Simulation summary

Q: What does LAK on r2SCAN geometries give for an O atom (bonded to 2 In and 2 Zn; 3.79 Å from the defect) at an O vacancy holding two H (charge +2; as one H on metal and a hydroxyl; the missing O was bonded to 3 In and 1 Zn; nearest metals In at 2.0 Å, Zn at 2.3 Å, In at 2.4 Å, In at 2.8 Å and Zn at 2.8 Å) in amorphous In-Ga-Zn oxide (In:Ga:Zn = 2:1:3) (remark: such values missed their lab check; a learned potential made the glass)?
A: The ¹⁷O quadrupolar coupling constant C_Q is 3.11 MHz.

Task: estimate the DFT-r2SCAN result for the gallium-aluminum pair (Ga(Si)–Al(Si)) in α-quartz SiO₂ (space group P3₂21) (lowest formation energy configuration for each q) (remark: the supercell may bias an open shell's anisotropy; not checked against measurements).
Answer: gradient of formation energy against tensile biaxial strain, (001) plane, charge -1, p-type limit (EF at VBM) -81 meV/%, strain sensitivity of the defect formation energy under [100] uniaxial tensile stress, signed minimum over orientations (q = -1, Fermi level at VBM) -49 meV/% and maximum strain derivative of the defect formation energy over orientations, uniaxial tension along [100], charge state -1, Fermi level at the VBM -26 meV/%

Q: What does DFT-r2SCAN give for the titanium-lanthanum pair (Ti(Zr)–La(Zr)) in monoclinic ZrO₂ (net charge -1 e)?
A: The 2-atom average of the O net atomic charge (Bader) at 3.1 Å from the defect center is -1.35 e, the 2-atom average of the O net atomic charge (Bader) at 3.2 Å from the defect center is -1.29 e, the Bader atomic charge at a single O site (distance to defect centre: 3.3 Å) is -1.31 e, the Bader atomic charge at a single O site (distance to defect centre: 3.5 Å) is -1.33 e, the 2-atom average of the O net atomic charge (Bader) at 4.0 Å from the defect center is -1.35 e and the Bader atomic charge at a single O site (distance to defect centre: 4.3 Å) is -1.36 e.

Q: What does ωB97M-V/SMD//B3LYP-D4 with no outer waters give for the [WO₂(C₉H₆NO)(OH)₂]⁻ anion in water (distorted octahedral, singlet, ligand bound by 1 phenolic O and 1 ring N; ligand, in any protonation state: 8-hydroxyquinolinate)?
A: The W–O (ligand phenolic) Wiberg bond order is 0.42, the W–ligand Wiberg bond order (ring N donor) is 0.23, the smallest Wiberg bond order between W and an oxo ligand is 1.55, the largest Wiberg bond order between W and an oxo ligand is 1.59 and the W–hydroxido Wiberg BO is 0.69.

Q: What does DFT-r2SCAN give for Cl trapped at a vacancy of Si in MoSi2 (space group I4/mmm) (remark: not checked against measurements)?
A: The log₁₀ cv for 50% Cl trapping at 100 °C (cv in vacancies per host atom) is -93.7, the log₁₀ cv for 50% Cl trapping at 400 °C (cv in vacancies per host atom) is -51.8 and the log₁₀ cv for 50% Cl trapping at 800 °C (cv in vacancies per host atom) is -32.3.

Task: estimate the r2SCAN+rVV10//rev-vdW-DF2 result for the reaction SiH2I2* → SiHI2* + H* on Si-terminated PtSi(011) (axes b < a < c) precovered with 3.8 CH3 per nm² (1.58 nm² surface supercell) (remark: the same calculation in rev-vdW-DF2 missed its lab check on clean surfaces' barriers; any barrier to entering the layer is left out).
Answer: transition-state energy relative to the gas-phase reactant -0.41 eV

Task: estimate the DD-r2SCAN result for a titanium monovacancy (V(Ti)) in tetragonal TiSrO₃ (space group I4/mcm) (total magnetic moment 1 μB for q = -1 and 0 μB for q = -2, metastable configuration at q = -2) (remark: one charge is never the lowest (negative U); depends on the cell's size; may include a distortion of the host itself).
Answer: (−/2−) double acceptor level above the valence band 1.98 eV and (−/2−) double acceptor level below the conduction band 1.77 eV

Task: estimate the r2SCAN+rVV10 result for the band of the rock of NH2 bonded to Hf and Si (mixed with the twist of NH2 bonded to Hf and Si; one mode per cell) at the reacting site after the step N-H* + HfCl4 → N-HfCl3* + HCl on β-Si₃N₄(0001) with surface densities of 6.0 nm⁻² for NH₂ and 6.0 nm⁻² for NH (1.5 nm² supercell) (remark: such values missed their lab check in r2SCAN+rVV10; the product may have lower forms).
Answer: harmonic normal-mode frequency 852 cm⁻¹

Q: What does RPBE//rev-vdW-DF2 give for Ti(N(CH3)2)3Cp adsorbed on Si-terminated C54-TiSi2(111) precovered with 2.8 (Cp) per nm² (1.82 nm² surface supercell) (remark: the same calculation in rev-vdW-DF2 missed its lab check on clean surfaces)?
A: The formation energy E_f with respect to Ti(N(CH₃)₂)3Cp(g) is 0.51 eV.

Q: What does DFT-r2SCAN give for the tin-manganese pair (Sn(Ga)–Mn(Ga)) in wurtzite GaN (M_tot = 4 μ_B at q = +1, M_tot = 5 μ_B at q = 0) (remark: such values missed their lab check)?
A: The emission bandwidth at 0 K for electron capture by a center of charge +1 is 0.45 eV.

Task: estimate the DFT-r2SCAN result for Ta at the Rh Σ3 (111)[11̄0] symmetric tilt GB (fcc) (solute swapped for a Rh atom 2.2 Å from the plane of the boundary, one per 0.75 nm² of boundary area) (remark: this method missed its lab check).
Answer: segregation energy relative to a substitutional site in bulk Rh (negative = favorable segregation) -0.08 eV

Q: What does harmonic transition-state theory on r2SCAN+rVV10//rev-vdW-DF2 give for the formation of N(CH₃)₂* and NH₂* from (CH₃)₂NNH₂* on iridium (111) precovered with PF₃ at an areal density of 2.9 × 10¹⁴ cm⁻² (1.03 nm² surface supercell) (remark: the same calculation in rev-vdW-DF2 missed its lab check on clean surfaces' barriers; any barrier to entering the layer is left out; may be too fast, as any rise to the separated fragments isn't counted)?
A: The log10 of the probability of reaction per impinging gas molecule at 300 °C, provided the layer does not block it is 0.0.

Task: estimate the r2SCAN+rVV10 result for the etch step (*Ge)GeH3 + HCl(g) → *GeH + GeH3Cl(g) (HCl breaking the last Ge-Ge back bond) on (111) surface of germanium with every outermost atom terminated by a single hydrogen atom (1.25 nm² supercell).
Answer: d(Ge–H) of the new bond in the product 1.54 angstrom

Q: What does LAK with a full core hole on r2SCAN geometries give for an O atom (neighbours Zn at 1.91 Å (which has 4 O), In at 2.16 Å (5 O), In at 2.24 Å (6 O), In at 2.33 Å (6 O)) in amorphous 3:2:1 indium-gallium-zinc oxide (quenched structure 2, no defects, broadening of 1 eV, energy axis shifted so the ZnO peak matches experiment) (remark: such values missed their lab check; a learned potential made the glass)?
A: The O K-edge absorption onset at a cross section of 0.25 Mb is 531.93 eV, the O K-edge XAS centroid (528–548 eV) is 538.25 eV, the O K-edge XANES peak energy (peak 1 of 2) is 533.6 eV and the photon energy of O K-edge absorption peak 2 of 2 is 538.3 eV.

Task: estimate the HISS result for substitutional chromium on the zinc site (Cr(Zn)) in cubic ZnS (M_tot = 3 μ_B at q = +1, M_tot = 4 μ_B at q = 0) (remark: such values missed their lab check).
Answer: reorganisation energy λ for q = +1, starting at the q = 0 equilibrium geometry 0.52 eV, Huang–Rhys S of the final charge state +1 after a vertical transition at the geometry of charge state 0 20, ħω_eff, charge state q = +1, along the +1/0 configuration coordinate 25 meV, reorganisation energy λ for q = 0, starting at the q = +1 equilibrium geometry 0.54 eV, Huang–Rhys S of the final charge state 0 after a vertical transition at the geometry of charge state +1 21 and ħω_eff, charge state q = 0, along the +1/0 configuration coordinate 25 meV

Q: What does rev-vdW-DF2 give for Mg_2 cluster on hydroxylated α-Al₂O₃(0001) with 15.3 bridging OH groups per nm² (adsorbed without reacting with the surface) (remark: the same calculation in r2SCAN+rVV10 missed its lab check; the flat form isn't level)?
A: The energy of the heaped or upright form relative to the flat-lying form is 0.05 eV.